Calculated properties

Zn8Ga4NbSb3N16 (#1) | HSEsol | magnetic moment per atom 0.00 μB per atom